At the DFT-r2SCAN level, a two-dimensional crystal of Mo2Se2STe shows an ionisation energy of 5.45 eV.